Simulation summary

At the HSE06 level, strontium iron rhodium phosphide (SrFeRhP2) (space group I-4m2, No. 119) shows a formation energy of -0.73 eV/atom.
At the r2SCAN level, Zn2AlBiO6 (space group R3) shows a formation energy of -1.75 eV/atom.
According to rVV10, Tl3OCl (space group C2/m, No. 12) has a B0 of 27 GPa.
According to HSE06, TlPbI3 (space group I4/mcm) has a softest optical mode frequency at q = 0 (negative if unstable) of -29.91 cm^-1.